Compound & Space group & Functional & Volume per atom [Å³ per atom] \\
\hline
Cs$_3$NbS$_4$ & I$\bar{4}$3m, cubic & r2SCAN+rVV10 & 36.2 \\